Simulation summary

formula & space group & case & functional & result \\
\hline
tetragonal IrBa$_{2}$O$_{4}$ & #139 & (001) biaxial strain, ε = +1% & r²SCAN+SOC & volume per atom 15.6 A^3/atom \\
tetragonal Sn$_{2}$InNi$_{4}$Sb & #139 & - & PBEsol & heat of formation 0.07 eV/atom \\